First-principles data

r²SCAN on r²SCAN+rVV10 geometries predicts that an O atom (in a molecule with no bond to the surface; bonded to H and O; accepting an H bond from O) of intact adsorbed H2O2 on silanol-terminated SiO2 (α-cristobalite, (101) face) with 4.9 single ≡Si–OH sites per nm² (θ = 0.61 nm⁻²) (remark: less sure, as electrons probably drifted into a level that the hole pulls down) has a Bader charge on core-ionised O, counting the hole's positive charge of -0.43 e and a Bader electrons gained by the adsorbate upon core-hole creation (overestimates the charge transfer) of 0.22.